First-principles data

IrAsS (space group Pmn21) was studied in r²SCAN, where its effective mass of electrons equals 0.60 m_0.

CaRu2GeAs (space group I4mm) was studied in r²SCAN, where its interband ε2 at 0.5 eV equals 20, its interband ε2 at 0.75 eV equals 15, its interband ε2 at 1 eV equals 16, its interband ε2 at 1.25 eV equals 14, its interband ε2 at 1.5 eV equals 12 and its interband ε2 at 2 eV equals 17.